Calculated properties

gaseous In(C5Me5)Me, name: methyl(pentamethylcyclopentadienyl)indium by G0W0@ωB97X-D3(BJ)//ωB97X-D3(BJ) (remark: not checked against measurements) → binding energy of the occupied level numbered 7 from the HOMO, degenerate sets counted once 12.3 eV, binding energy of the occupied level numbered 8 from the HOMO, degenerate sets counted once 12.5 eV, binding energy of the occupied level numbered 9 from the HOMO, degenerate sets counted once 13.3 eV, binding energy of the occupied level numbered 10 from the HOMO, degenerate sets counted once 13.7 eV, binding energy of the occupied level numbered 11 from the HOMO, degenerate sets counted once 13.9 eV, binding energy of the occupied level numbered 12 from the HOMO, degenerate sets counted once 14.4 eV